[r2SCAN+rVV10] rhombohedral RbLuS2(10-14) covered by orthorhombic V3B4(001): minimum interfacial distance = 2.37 angstrom, interface dipole (ID) = 1.55 eV
[r2SCAN+rVV10 with HSE06 band edges] P63/mmc Ru(10-10) on R-3c NaNO3(10-14) (remark: this method failed a lab check: a barrier's change between two metals on one substrate): Schottky barrier Φn = 0.884 eV, Schottky barrier Φp = 4.25 eV
[r2SCAN+rVV10 with HSE06 band edges] Zr(10-10)/1L-ZrNCl (remark: the sheet didn't stay whole; this method failed a lab check: a barrier's change between two contacts, against spectra): Schottky barrier Φn = -0.229 eV, Schottky barrier Φp = 3.11 eV
[r²SCAN] YF3 [P-3c1]: formation energy per atom = -4.46 eV atom⁻¹ [measured: YF3 (Pnma): formation enthalpy -1718.4 kJ/mol (298 K)]